Calculated properties

Ti4Pb in I4/m
functional: r²SCAN
calculated E_g: 0.00 eV

Zn₃TeS₂ in Cc
functional: HSE06
calculated E_g: 2.64 eV

In₂Ge₂O₇ in Fd3̄m
functional: r²SCAN
calculated E_g: 2.07 eV
observed: In2Ge2O7 (C2/m): band gap = 4.43 eV

TbCuAl₂ intermetallic in Cmcm
functional: r²SCAN
remark: 4f levels left out
calculated E_g: 0.00 eV

Hf₃SiO₈ in I4̄2m
functional: G0W0 with spin-orbit coupling
calculated E_g: 6.90 eV

DySbTe₃ in R3m
functional: an optimally tuned hybrid
remark: 4f levels left out
calculated E_g: 0.76 eV

Y9Ga5S21 in P63
functional: HSE06
calculated E_g: 2.40 eV

AgHoTeS in P3m1
functional: DD-r²SCANH
remark: 4f levels left out
calculated E_g: 2.32 eV

HfTiO₄ (hafnium titanium oxide) in P1̄
functional: DD-r²SCANH with spin-orbit coupling
calculated E_g: 5.40 eV
observed: HfTiO4 (orthorhombic, Pbcn): optical gap = 3.42 eV (nanostructure, nanocrystalline sputtered film, allowed indirect transition, optical transmission)

alpha-Al₂O₃ in R3̄c
functional: an optimally tuned hybrid
calculated E_g: 9.84 eV
observed: band gap = 8.7 eV (α, single crystal)

Ba₄ZnSn₁₁O₁₆ (barium zinc tin oxide) in Pm
functional: r²SCANh
calculated E_g: 2.48 eV

TaO₅As in Pnma
functional: HSE06
calculated E_g: 4.76 eV

La₂Se₃O₉ in Pnma
functional: HSE06
calculated E_g: 5.05 eV

Ag2TiO3 in C2/c
functional: an optimally tuned hybrid with spin-orbit coupling
calculated E_g: 3.47 eV

Mg5Te4S in I-4m2
functional: HSE06
calculated E_g: 3.06 eV

afwillite (Ca₃Si₂O₆(OH)₂·2H₂O)
functional: HSE06
calculated E_g: 6.56 eV